Calculated properties

According to r²SCAN, Pb4SSe3 (P4/mmm) has a volume per atom of 29 A^3/atom.

According to HSE06, ScFeGa5 (No. 123) has a density of states N(E) averaged over approximately EF ± 0.2 eV of 0.304 states/eV per atom.

According to PET-OMat-S (machine-learned potential), RhNiIn2 (Fm-3m) has a volume per atom of 16 A^3/atom.

According to r²SCAN-L, TiMoN2 (No. 174) has a density of states N(E) averaged over approximately EF ± 0.4 eV of 0.200 states/eV per atom.

According to r²SCAN, Ti2PtN (No. 166) (same cell size and shape as Ti2RhN) (remark: without LO-TO splitting) has a highest optical phonon frequency at Γ of 624 cm^-1.

At the r²SCAN level, NaPS2 (No. 15) (remark: without LO-TO splitting) shows a highest optical phonon frequency at Γ of 478 cm^-1.

According to PBEsol, Sr2Ir2GaSn (No. 99) has a K0 of 53 GPa.

At the MACE-MPA-0 (machine-learned potential) level, Ba2PbGeO6 (P21) shows a K0 of 49 GPa.

According to optB88-vdW, Sc2PN (P4/mmm) (at 3 GPa) (remark: without LO-TO splitting) has a highest optical phonon frequency at Γ of 460 cm^-1.

At the r²SCAN level, Hf4RhIn (No. 123) ((001) plane strained biaxially by +1.2%) shows a lowest zone-center optical phonon frequency (negative if imaginary) of 55.23 cm^-1.

According to rSCAN, MgNiZn (No. 74) (same cell size and shape as MgIrZn) has a theoretical E_gap of 0.0 eV.

At the PBEsol level, ScZrP2 (No. 123) shows a lowest zone-center optical phonon frequency (negative if imaginary) of 139.3 cm^-1, a 300 K lattice-scattering resistivity in the basal plane of 18.60 μΩ cm, a c-axis resistivity due to electron-phonon scattering at room temperature of 14.80 μΩ cm, a λ of 0.354 and a mean free path of electrons at room temperature of 8.167 nm.

At the PET-OMat-S (machine-learned potential) level, ordered Zr0.25Hf0.75C (No. 47) shows a volume per atom of 13 A^3/atom.

At the r²SCAN level, Ga3VO7 (No. 160) (remark: without LO-TO splitting) shows a highest optical phonon frequency at Γ of 1014 cm^-1.

According to AM05, TaTiWMo (F-43m) has a density of states N(E) averaged over approximately EF ± 0.2 eV of 1.154 states/eV per atom and an average Fermi velocity of 5.278 10⁵ m/s.

At the r²SCAN+rVV10 level, In2PbGeTe2 (No. 8) shows a volume per atom of 34 A^3/atom.

According to HSE06, CsCl-type CoGa (+2% uniaxial deformation along [001], cell otherwise fixed) has a density of states N(E) averaged over approximately EF ± 0.2 eV of 0.306 states/eV per atom, an average Fermi velocity of 3.851 10⁵ m/s, a strain energy of 4.422 meV atom⁻¹ and a σ (uniaxial, tension positive) of 5.647 GPa.

At the HSE06 level, RbNa2P (No. 225) shows a theoretical lowest direct band-gap energy E_dir of 1.602 eV.

According to LDA, γ-titanium monoaluminide (No. 123) (uniaxial strain ∥ [001]: -1%) has a volume per atom of 15 A^3/atom.

At the PBEsol on HSE06 bands with spin–orbit coupling level, ReAlSn (P4/nmm) shows a μn (directional avg., T = 300 K) of 176.2 cm²/Vs, a μe,ab (300 K) of 152.6 cm²/Vs, a c-axis component of the electron mobility tensor at room temperature of 223.5 cm²/Vs, a directionally averaged hole mobility at room temperature of 204.2 cm²/Vs, a hole mobility within the (001) plane at room temperature of 301.1 cm²/Vs and a hole mobility parallel to c at room temperature of 10.47 cm²/Vs.

At the LDA+SOC level, Sn2CGe (P63mc) shows a density of states N(E) averaged over approximately EF ± 0.2 eV of 0.204 states/eV per atom.

At the r²SCAN level, BeHgS2 (No. 8) shows an average electron effective mass of 0.22 m_e.

According to r²SCAN, half-Heusler ZrNiGe (F-43m) (+3% biaxial strain in the (001) plane) has a density of 7.068 g/cm³, a nearest-neighbor distance averaged over all atoms of 2.572 angstrom, a shortest center-to-vertex distance in the Ni coordination polyhedron of 2.572 angstrom, a longest Ni bond length in the first coordination shell of 2.572 angstrom and a (001) out-of-plane strain of -1.831 %.

According to r²SCAN-L, Mg3PtZn3Ge2 (No. 189) has a volume per atom of 17 A^3/atom.